First-principles data

crystal, space group, case, experiment, functional, result
Th4GeAs3, Cmmm, -, -, r2SCAN+rVV10, total magnetic moment per atom 0.00 Bohr magnetons per atom
monoclinic CdCu2S2SiTe2, "C2, #5", -, -, r2SCAN+rVV10, formation energy from the elements -0.39 eV per atom
SrC4O4, I4/mcm, -, -, r2SCAN+rVV10, K_0 68 GPa
O6Os2Rb beta-pyrochlore, -, -, -, r2SCAN, total magnetic moment per atom 0.00 Bohr magnetons per atom
tetragonal In2S4Te(101) surface, "I4/m, #87", -, -, r2SCAN+rVV10, γ_surf 0.49 J/m²
rhombohedral BiMgO3, "R3, #146", "wavelength: 430, thickness: 2000, diameter: 80, bias: 5, gap: HSE06, bands: semilocal", -, "a photodiode's simulation (drift-diffusion, with HSE06's gap and AMSET on r2SCAN's bands)", photodiode cut-off frequency 0.86 GHz; quantum efficiency η at λ = 430 nm 100 %; efficiency-bandwidth product 0.86 GHz; saturation photocurrent density 105.5 A/cm²
Fe8Ni, I4/mmm, -, -, r2SCAN, formation energy from the elements -0.04 eV per atom
TaMn3, Fm-3m, (331) surface, -, r2SCAN, E_vac − E_F 4.04 eV
ZnBe2Te3, Imm2, -, -, HSE06, calculated electronic band gap 2.67 eV
ZnMnFe4O8, F-43m, start: r²SCAN, -, spin-polarised G0W0 from r2SCAN, lowest empty d level relative to the conduction band minimum (G0W0 on top of r²SCAN) 0.00 eV
orthorhombic N3Sc2Zr(010) surface, "Immm, #71", -, -, r2SCAN, E_vac − E_F 2.07 eV
orthorhombic AlKSb4, "Pnma, #62", -, -, Boltzmann equation in r2SCAN, "wave-like tunneling fraction of the lattice thermal conductivity at 300 K from the Boltzmann transport equation with r2SCAN 5.58 %; highest-to-lowest directional ratio of lattice thermal conductivity κ_l at 300 K obtained by solving the BTE with r2SCAN force constants 4.42; minimum over directions of the r2SCAN lattice thermal conductivity (LTC) at 300 K 0.659 W m⁻¹ K⁻¹; mean relative phonon linewidth at 300 K (BTE, r2SCAN) 1.59 %; average lattice thermal conductivity at 300 K from the Boltzmann transport equation with r2SCAN 1.42 W m⁻¹ K⁻¹"
CuAu-type In0.5Ga0.5As, -, -, -, "G0W0 from r2SCAN, before the exciton", calculated fundamental gap from G0W0 without electron–hole interaction 0.65 eV
tetragonal Al2GeS, "I-42d, #122", -, -, r2SCAN, "κ_L along a at 300 K (BTE, r2SCAN) 16.35 W m⁻¹ K⁻¹; b-axis κ_l at T = 300 K obtained by solving the BTE with the r²SCAN functional 16.35 W m⁻¹ K⁻¹; κ_L,c(300 K) from DFT (r2SCAN) + phonon BTE 17.40 W m⁻¹ K⁻¹; κ-weighted median phonon MFP (r2SCAN, BTE, 300 K) 146.9 nm; directionally averaged lattice thermal conductivity κ_l at 300 K for a monoisotopic composition (Peierls–Boltzmann equation, r2SCAN) 17.46 W m⁻¹ K⁻¹; 4-phonon to total scattering rate ratio for heat-carrying modes (phonon BTE, r2SCAN, 300 K) 6.9 %"
Cd2ZrO4, P4322, -, -, r2SCAN, "κ_L along a at 300 K (BTE, r2SCAN) 5.13 W m⁻¹ K⁻¹; b-axis κ_l at T = 300 K obtained by solving the BTE with the r²SCAN functional 5.13 W m⁻¹ K⁻¹; κ_L,c(300 K) from DFT (r2SCAN) + phonon BTE 5.57 W m⁻¹ K⁻¹; κ-weighted median phonon MFP (r2SCAN, BTE, 300 K) 117.7 nm; directionally averaged lattice thermal conductivity κ_l at 300 K for a monoisotopic composition (Peierls–Boltzmann equation, r2SCAN) 5.32 W m⁻¹ K⁻¹; 4-phonon to total scattering rate ratio for heat-carrying modes (phonon BTE, r2SCAN, 300 K) 6.4 %"
tetragonal OSZn2, "I-42d, #122", -, ZnO0.5S0.5 (alloy): band gap = 2.6 eV (films by pulsed laser deposition and ALD), r2SCAN, calculated electronic band gap 1.72 eV
hexagonal Fe3ScSi2(21-32) surface, "P6/mmm, #191", -, -, r2SCAN, E_vac − E_F 4.22 eV
tetragonal AgCd2GaTe4, "I-42m, #121", -, -, "HSE06 with spin-orbit coupling where it matters, at 300 K", HSE06 electron DOS mass 0.10 m0
monoclinic Ba2N5W2(001) surface, "C2/m, #12", -, -, r2SCAN+rVV10, E_vac − E_F 1.46 eV
inverse spinel FeGa2O4, "Imma, #74", start: HSE06, -, spin-polarised G0W0 from HSE06 (with r2SCAN+U's spin-orbit coupling added), "HSE06+G0W0 band gap with spin-orbit coupling 1.74 eV; CBM spin splitting (G0W0+SOC, HSE06 starting point) 0.00 eV; separation between the CBM and the lowest empty d state in spin-orbit-corrected one-shot GW starting from HSE06 2.92 eV"
cubic Ga4Mn(100) surface, "Im-3m, #229", -, -, r2SCAN, γ_surf 1.52 J/m²
karrooite (magnesium dititanate), "Cmcm, #63", -, band gap = 3.4 eV (pseudobrookite), HSE06+D3, calculated electronic band gap 4.58 eV
trigonal CaN3Ti2, "P-3m1, #164", -, -, isotropic Eliashberg theory in r2SCAN, superconducting transition temperature from isotropic Eliashberg theory 11.6 K
CaAl2SiN4, I-42m, -, -, "r2SCAN, harmonic", "lowest Γ-point optical phonon frequency (r2SCAN, negative if imaginary) 240 cm-1; maximum Γ-point phonon frequency ω_max (r²SCAN, no non-analytic term correction) 834 cm-1; r2SCAN minimum phonon frequency ω_min over cell-doubling modes (< 0 if imaginary) 118 cm-1; largest-magnitude imaginary frequency in the r2SCAN phonon spectrum (shown as negative, 0 if none) 0 cm-1; highest lattice vibrational frequency from the r2SCAN meta-GGA 945 cm-1; avg. phonon freq. (DFT, r2SCAN) 493 cm-1"
Zn2SiTe4, I-4, -, -, r2SCAN, ion-clamped dielectric constant (r²SCAN) 8.72
tetragonal ordered CdTe0.25S0.75, "I-42m, #121", -, -, r2SCAN+rVV10, calculated electronic band gap 1.28 eV
tetragonal cadmium diarsenide, "I4122, #98", -, -, r2SCAN+rVV10, modulus of rigidity 22 GPa; E-modulus 57 GPa
alpha-cristobalite silica, -, -, "SiO2 (quartz, P3121): band gap = 9.0 eV (approximate)", HSE06, calculated electronic band gap 7.63 eV
monoclinic lithium orthoantimonate(10-1) surface, "P2/c, #13", -, -, r2SCAN, γ_surf 0.91 J/m²
tetragonal ThZr4, "I4/m, #87", -, -, "Ziman's formula (on r2SCAN's electron-phonon coupling, with PBEsol's spin-orbit correction)", "phonon-limited TCR at 300 K (r2SCAN, including any SOC correction) 0.347 % per K"
YbBr2, Pbcn, (100) surface, -, r2SCAN, VBM depth below vacuum 3.71 eV
L10-ordered GaMn, -, -, -, "r2SCAN, from the Fermi surface", mean plasma energy ħω_p 3.67 eV